Computed values

With DFT (PBEsol), we obtain for SrZrSe3 in #194 (at 1.5 GPa) (remark: doubtful) a density of states within about 0.2 eV of the Fermi level of 0.293 states/eV per atom.